Crystal; Symmetry; Case; Method; Remark; Result
amorphous In-Ga-Zn oxide (In:Ga:Zn = 1:2:1); -; "O atom (neighbours Ga at 1.83 Å (which has 4 O), Zn at 1.95 Å (4 O), Zn at 1.97 Å (4 O); 2.98 Å from the defect) at an O vacancy holding one H (charge -1; as H on metal; the missing O was bonded to 1 In, 1 Ga and 1 Zn; nearest metals Ga at 1.7 Å, In at 2.1 Å, Zn at 2.5 Å, Ga at 2.9 Å and Ga at 3.1 Å)"; HSE06 on r²SCAN geometries; "such values missed their lab check; a learned potential made the glass; it may ionize in a larger cell; metals trap two of the electrons, and in HSE06 such forms are almost never as stable as charge +1"; "oxygen-17 quadrupolar coupling C_Q 5.58 MHz; asymmetry ηQ of the quadrupole coupling tensor 0.42"
Σ5 (001) twist grain boundary in rock-salt TaC; -; -; DFT (PBEsol); not checked against measurements; grain boundary energy 2.460 J/m2
cubic iridium; Fm-3m, cubic; under uniaxial strain perpendicular to (100), in-plane lattice parameters fixed; r2SCAN meta-GGA; -; "minimum eigenvalue of the acoustic tensor at 6% tensile strain 152.7 GPa; minimum eigenvalue of the acoustic tensor at 9% tensile strain 134.0 GPa"
a-SiO2 with 4.1 OH/nm²; -; etch step (*O)2Si(OH)2 + HCl(g) → (*O)2SiCl(OH) + H2O(g) (HCl replacing OH), initial d(Si–O) = 1.60, 1.63, 1.64, 1.64 Å at one Si site, 1.45 nm² supercell; RPBE//r²SCAN+rVV10; "r2SCAN+rVV10 missed its lab check on barriers; one patch of a glass that a learned potential made; one site of one small amorphous model; the surface is metastable, as it has a lower form"; "Ea from the adsorbed state 1.11 eV; ΔETS (relative to the separated reactants) 1.14 eV; reverse activation energy from the adsorbed products 0.17 eV"
gas-phase ligand exchange IrCp(CO)2 + Al(CH3)3 → Ir(CH3)(CO)2 + Al(CH3)2Cp; -; -; transition-state theory with Eckart tunneling on PBE0-D3(BJ)//ωB97X-D3(BJ); "not checked against measurements; one step's saddle wasn't found in DFT"; "log₁₀ of the rate coefficient in cm³ molecule⁻¹ s⁻¹ at 100 °C in the high-pressure limit -31.0; log₁₀ of the rate coefficient in cm³ molecule⁻¹ s⁻¹ at 200 °C in the high-pressure limit -26.8; log₁₀ of the rate coefficient in cm³ molecule⁻¹ s⁻¹ at 300 °C in the high-pressure limit -24.6; log₁₀ of the rate coefficient in cm³ molecule⁻¹ s⁻¹ at 400 °C in the high-pressure limit -23.1"
molecule of O2 occupying an interstice of a low-density amorphous InGaZnO4 network (mass density 4.75 g/cm³); -; site by a void, relaxed structure for q = 0: triplet O2, zero metal coordination on each O; HISS; "a learned potential made the glass; not checked against measurements, and a related check on crystals missed; one site in one model; includes a lasting rearrangement of the glass"; "transition level (0/-2) below Ec 0.50 eV; double acceptor level (-1/-2) below Ec 0.20 eV"
Si(NH2)F2-N(SiH3)2 + H3O⁺ acid hydrolysis reaction in water (Si–N cleavage, silicon nitride cluster model); -; 3 additional explicit water molecules, 1 M etchant, associative mechanism; PBE0-D3(BJ)/SMD//B3LYP-D4; this method missed its lab check; "G_rel of the reactant complex (RC) at 25 °C, with the infinitely separated reactants set to zero 22.4 kJ/mol; G_rel of the 1st TS (forming Si–O bond, 25 °C, zero at separated reactants) 37.4 kJ/mol; Gibbs free energy of the first intermediate (adduct) relative to the separated reactants at 25 °C -2.1 kJ/mol; relative free energy at 25 °C of the adduct formed as the second intermediate, with the sum of the isolated reactants set to zero -2.3 kJ/mol; G(TS3, H transfer) − G(isolated reactants) at 25 °C 13.1 kJ/mol; Gibbs free energy of the third intermediate (adduct) relative to the separated reactants at 25 °C -5.5 kJ/mol"
Hf0.5Zr0.5O2:Mg (Pca2₁, 3.12% cation-site substitution, 1.56% of O sites vacant for charge balance); -; (001) thin film under 0% epitaxial strain, equal biaxial, one Zr16Hf15MgO63 SQS supercell, single-domain, Cartesian 1 along the longest lattice vector of the polar cell, 3 along +P with fluorite as the zero of polarization; DFT (PBEsol); not checked against measurements; "elastic constant C44 80 GPa; elastic constant C55 80 GPa; elastic constant C66 116 GPa"
NH2/H-terminated Si(100)-(2×1) (one of each per dimer, all NH2 on the same side of the dimer row); -; "band of the antisymmetric Hf-Cl stretch of Cl bonded to Hf (mixed with the motion of the slab's own bonds; one mode per cell) at the reacting site after the step N-H* + HfCl4 → N-HfCl3* + HCl, simulation cell of 1.2 nm²"; r²SCAN+rVV10; "the product may have lower forms; less sure, as it couples to atoms that were held"; weight of the assigned motion in the band 61 %
wurtzite GaN; P63mc; Ge on Ga's site next to interstitial N, charge 0, Cs symmetry, local vibrational mode: the 3rd highest of 5; r2SCAN meta-GGA; -; "KE(defect N)/KE(mode) 0.87; squared amplitude of the normalised mass-weighted eigenvector on a Ga atom 1.85 Å from the defect N, larger of 2 such values 0.04; squared amplitude of the normalised mass-weighted eigenvector on a Ga atom 1.85 Å from the defect N, smaller of 2 such values 0.04; angle of the mode eigenvector to the crystallographic c axis at the defect's nitrogen atom 90 °"
clean Ru(0001) surface; -; "O atom (in C5O5W; bonded to C, and to Ru of the surface; O-C 1.25 Å, O-surface Ru 2.16 Å) of reacted W(CO)6 (split into C5O5W (on Ru) and CO (on Ru)), at a coverage of 0.99/nm²"; r²SCAN on r²SCAN+rVV10 geometries; other products may be lower; "Bader charge on O in the ground state -1.11 e; O Bader charge (core-hole state, incl. hole charge) -0.75 e; Bader electrons gained by the adsorbate upon core-hole creation (overestimates the charge transfer) 0.89"
4H-silicon carbide; P6_3mc, hexagonal; oxygen in an interstitial position, 4H polytype, -2 charge state, defect concentration 1×10²⁰ cm⁻³, free-carrier scattering neglected, directionally averaged; r²SCAN + T-matrix and Boltzmann transport; "this method missed its lab check on dopants that give free carriers; the defect's scattering is probably a little low"; κL (300 K, massless defect, IFC perturbation only) 289 W/m·K
gas-phase dissociative ionization e⁻ + isoprene → CH3C(CH2)CCH2 + H⁺ + 2 e⁻; -; parent molecule: 2-methyl-1,3-butadiene; r²SCAN-D4//ωB97X-D3(BJ); -; thermodynamic energy threshold E_thr at 0 K 17.60 eV
amorphous In-Zn oxide (In:Zn = 2:1); -; "O atom (bonded to 3 In; 3.40 Å from the defect) at interstitial H (charge +1; as a hydroxyl; nearest metals Zn at 2.3 Å, In at 2.6 Å, In at 2.7 Å, In at 2.8 Å and In at 2.8 Å)"; r2SCAN meta-GGA; "not checked against measurements; a learned potential made the glass; without the cell's charged background, about 0.2 eV higher per unit of positive charge; with the core hole its sign may differ"; "ΔEB(O 1s, initial state) with respect to the pristine-film O average -0.44 eV; initial-state O 1s core-level shift (CLS) from the same atom's binding energy in the pristine structure -0.01 eV"
CH3CH2CH2(ads) → CH3CHCH2(ads) + H(ads) on the Co(0001) surface; -; -; harmonic transition-state theory on RPBE//rev-vdW-DF2; -; "base-10 logarithm of the forward reaction rate constant in s⁻¹ at 200 °C 11.1; base-10 logarithm of the forward reaction rate constant in s⁻¹ at 300 °C 11.4; base-10 logarithm of the forward reaction rate constant in s⁻¹ at 400 °C 11.7; log10 of the backward rate constant in site⁻¹ s⁻¹ at 300 °C and unit coverages 8.7"
wurtzite Al0.67Sc0.33N with Ga on 8.33% of the cation sites; -; (0001) film at +2% biaxial strain, one quasi-random Al28Sc16Ga4N48 cell; r²SCAN+rVV10; -; "ECN(Al) 4.0; mean bond length of aluminum atoms 1.920 Å; ECN(Sc) 4.1; mean bond length of scandium atoms 2.096 Å; ECN(Ga) 4.0; mean bond length of gallium atoms 1.972 Å"
dissociation of Al(iPr-AMD)(C2H5)* into Al(C2H5)* and iPr-AMD* on the Al/Co-terminated CoAl(110) surface; -; iPr-amd: N,N'-diisopropylacetamidinate; r²SCAN+rVV10//rev-vdW-DF2; "the same calculation in rev-vdW-DF2 missed its lab check; the slab's lower magnetic state isn't used"; activation barrier relative to the adsorbed reactant 0.29 eV
cubic gold; Fm-3m, cubic; substitutional Sn on the Au site at the maximum of the generalized stacking fault energy (GSFE) curve for 1/6[11-2] slip on the (111) plane; PBEsol on r²SCAN geometries; not checked against measurements; segregation energy at the site closest to the fault plane (negative = bound) -0.112 eV
clean Mo(110) surface; -; reaction Ru(chd)(CO)3 → Ru(CO)3* + chd* (Ru(chd)(CO)3 = tricarbonyl(1,3-cyclohexadiene)ruthenium), supercell area of 1.12 nm²; optB88-vdW//r²SCAN+rVV10; not checked against measurements; annealed-surface reaction energy, separated reactants to adsorbed products -5.22 eV
cubic indium oxide; -; indium-site zinc, charge +1, spin 1, on the In site with 6 O at a mean 2.19 Å, about C2 symmetry, nucleus: In with 6 O at 2.13 to 2.29 Å, 4.79 Å from the atom with the most spin, mean of 2 alike; HSE06 hybrid DFT; "a lower, rearranged state exists; the isotropic part lacks core polarization"; "smallest-magnitude principal value of the ¹¹⁵In hyperfine tensor -22.7 MHz; principal ¹¹⁵In hyperfine coupling constant of intermediate magnitude -24.8 MHz; A(¹¹⁵In) principal value (largest in magnitude) -25.0 MHz"
splitting of chemisorbed Al(CH3)ClI into adsorbed Al(CH3)I and a chlorine adatom on Al-terminated θ-CuAl2(001); -; -; optB88-vdW//rev-vdW-DF2; this method puts whole depositions too far uphill; reaction energy relative to isolated adsorbed species, without coadsorbate interactions 0.09 eV
antipolar orthorhombic (Pbca) HfO2 with Ga on 12.5% of the cation sites and Nb on 12.5% of the cation sites; -; stress-free, one quasi-random Hf24Ga4Nb4O64 cell; DFT-LDA; not checked against measurements; "minimum pseudocubic lattice parameter 4.904 Å; pseudocubic lattice parameter bpc, with apc ≤ bpc ≤ cpc 4.965 Å; long-axis lattice parameter of the pseudocubic cell 5.129 Å"
tetragonal perovskite barium titanate; -; barium-site indium, each chemical potential set to the energy per atom of the pure element; r²SCAN with HSE06 band edges; "the perfect host is probably unstable at 0 K; not checked against measurements"; "formation energy with the Fermi level at midgap 4.54 eV; most stable charge state with the Fermi level at midgap 1 e"
isolated neutral Xe–Ba diatomic system; -; lowest-lying state found, classical elastic scattering, repulsive part of the interaction, vs. relative kinetic energy; scalar-relativistic MP2; not checked against measurements; "momentum-transfer cross section at 100 eV 7.20 Å²; momentum-transfer cross section at 300 eV 4.25 Å²"
a-Si3N4 slab terminated by NH2 (4.3 nm⁻²) and NH (4.3 nm⁻²); -; reaction NH2* + aniline → NHPh* + NH3, 1.16 nm² supercell, gas pressure 10 Pa; transition-state theory on rev-vdW-DF2//r²SCAN+rVV10; "this method missed its lab check on sticking probabilities; its edge-sharing tetrahedra may be unusually reactive; one patch of a glass that a learned potential made; the slab has a lower form; with estimated vibrations"; "log10 of the reverse rate constant in s⁻¹ at 250 °C -3.1; log10 γ (γ = reaction probability per collision) at 250 °C -14.8"
gas-phase bond fission of SnCl3(NSi2H6) yielding SnCl2(NSi2H6) + Cl; -; -; r²SCAN-D4//ωB97X-D3(BJ); not checked against measurements; bond cleavage energy at 0 K 3.53 eV
reaction in water of the HF2⁻ anion with the silicon nitride model compound Si(NH2)2F-NH2 to break the Si–N bond; -; 3 additional explicit water molecules, 1 M etchant, associative mechanism; r²SCAN-D4/SMD//B3LYP-D4; this method missed its lab check; "G_rel of the reactant complex (RC) at 25 °C, with the infinitely separated reactants set to zero 20.7 kJ/mol; G_rel of the 1st TS (forming Si–F bond, 25 °C, zero at separated reactants) 31.2 kJ/mol; Gibbs free energy of the first intermediate (adduct) relative to the separated reactants at 25 °C -39.5 kJ/mol; relative free energy at 25 °C of the adduct formed as the second intermediate, with the sum of the isolated reactants set to zero -40.1 kJ/mol; Gibbs energy at 25 °C of the second transition state, where the silicon–nitrogen bond breaks, referenced to infinitely separated reactants -15.0 kJ/mol; Gibbs free energy of the product complex relative to the separated reactants at 25 °C -78.6 kJ/mol"
cubic Sr4Bi3 intermetallic; I-43d, cubic; crystal structure from r2SCAN; r²SCAN + SOC + Boltzmann transport with a constant mean free path; "the same calculation in r2SCAN missed its lab check; without dispersion, so weakly bound layers or chains may lie too far apart"; weak-field ordinary Hall coefficient at 295 K 13.2 ×10⁻¹⁰ m³/C
atomic Cl adsorbed on Co/Si-terminated CoSi(100) precovered with 8.5 Cl per nm²; -; A = 1.17 nm²; RPBE//rev-vdW-DF2; "the same calculation in rev-vdW-DF2 missed its lab check on clean surfaces; the surface itself rearranges; the layer rearranges into a higher form than its reference, and a lower one may exist"; "E_ads (negative if bound) -1.20 eV; coverage-induced change in adsorption energy from the clean surface (positive if weaker) 1.81 eV"
Al3Sc; Pm-3m; Ni on Al's site; optB86b-vdW on r²SCAN geometries; not checked against measurements; defect formation energy of dissolved Ni, chemical potentials fixed by bulk Ni and bulk Al -0.29 eV
gas-phase reaction Al(CH3CH(CH2)CH3)2Br → Al(CH3CH(CH2)CH3)(CH3)Br + CH3CHCH2; -; -; rev-vdW-DF2//PBE0-D3(BJ); the same calculation in ωB97M-V missed its lab check on main-group barriers; transition-state enthalpy relative to reactants at 298 K, one step 129.7 kJ/mol
CF2 on freestanding 1L-MoS2; -; molecular adsorption, coverage 0.72 nm⁻²; HSE06-D3//r²SCAN+rVV10; not checked against measurements; adsorption energy E_ads (negative = exothermic) -0.18 eV